According to DD-PBE0 on HSE06 geometries, Ca on Al's site next to interstitial H in alpha-Al2O3 (R-3c) (charge +1, spin 1/2, about C1 symmetry, nucleus: Al with 6 O at 1.85 to 1.98 Å, 1.87 Å from the atom with the most spin) (remark: the isotropic part lacks core polarization) has a ²⁷Al isotropic hyperfine coupling constant of -13.5 MHz and a ²⁷Al dipolar hyperfine coupling b (A∥ = a_iso + 2b) of 0.79 MHz.
According to HSE06 (partly with r²SCAN force constants) + T-matrix and Boltzmann transport, interstitial Mg in wurtzite AlN (P63mc) (neutral, 1e20 defects/cm³) (remark: the same calculation in r2SCAN missed its lab check) has a lattice thermal conductivity perpendicular to the c axis at room temperature of 127 W/m·K and a lattice contribution to the thermal conductivity in the c direction at room temperature of 113 W/m·K.
According to r²SCAN+rVV10//rev-vdW-DF2, the reaction Rh(Cp)* → Rh(cyclo[CCHCHCHCH])* + H* on Si-terminated MnP-type RhSi(011) (axes b < a < c) precovered with 15.2 Si per nm² (lateral cell area: 1.58 nm²) (remark: the same calculation in rev-vdW-DF2 missed its lab check on clean surfaces' barriers; the surface itself rearranges; an adsorbed state may be short-lived) has a transition-state energy relative to the separately adsorbed products of 2.24 eV.
At the HSE06 level, Vac(Sn) in tetragonal rutile SnO2 (total magnetic moment 1 μB for q = -3 and 0 μB for q = -4) (remark: an unsure charge correction; such values missed their lab check) shows a structural relaxation energy of the q = -3 state from the atomic positions of the q = -4 state of 0.94 eV, a Huang–Rhys factor in charge state -3, starting from the geometry of charge state -4 of 26, an effective phonon frequency ħΩ for charge state -3 in the -3/-4 configuration coordinate diagram of 29 meV, a structural relaxation energy of the q = -4 state from the atomic positions of the q = -3 state of 1.34 eV, a Huang–Rhys factor in charge state -4, starting from the geometry of charge state -3 of 37 and an effective phonon frequency ħΩ for charge state -4 in the -3/-4 configuration coordinate diagram of 32 meV.